an intermetallic Ta2WMo(110) slab (P4/mmm, #123) (film 9.1 angstroms in thickness) was studied in DFT-HSE06, where its electronic density of states near the Fermi level (within about 0.2 eV) equals 0.582 states/eV per atom. The (11-20) surface of Ti2RhNiSb2 (titanium rhodium nickel antimonide) (R3m, #160) (film 8.4 angstroms in thickness) was studied in DFT-PBEsol, where its electronic density of states near the Fermi level (within about 0.2 eV) equals 0.688 states/eV per atom. Within DFT (LDA), intermetallic Ag2Cu2In (R-3m, #166) is found to have an electronic density of states near the Fermi level (within about 0.2 eV) of 0.283 states/eV per atom. Within r²SCAN+rVV10, an intermetallic CrRh2(0001) slab (P63/mmc, #194) (film 6.4 angstroms in thickness) is found to have an electronic density of states near the Fermi level (within about 0.2 eV) of 0.659 states/eV per atom. A (0001) thin film of Cu3Si (copper silicide) (around 8 angstroms thick, outermost copper swapped out for palladium) was studied in r²SCAN-L (remark: doubtful), where its electronic density of states near the Fermi level (within about 0.2 eV) equals 0.430 states/eV per atom. A (11-20) thin film of Zr2WVC4 (zirconium tungsten vanadium carbide) (around 8 angstroms thick, outermost zirconium swapped out for hafnium) was studied in DFT-r2SCAN, where its electronic density of states near the Fermi level (within about 0.2 eV) equals 0.345 states/eV per atom. Within r²SCAN+SOC, the (100) surface of LaRuIrB2 (lanthanum ruthenium iridium boride) (I-4m2, #119) (film 5.9 angstroms in thickness) (remark: doubtful) is found to have an electronic density of states near the Fermi level (within about 0.2 eV) of 0.557 states/eV per atom. The (101) surface of Zr4IrPt (P4/mcc) (4.2 Å film) was studied in DFT-PBEsol, where its electronic density of states near the Fermi level (within about 0.2 eV) equals 1.239 states/eV per atom.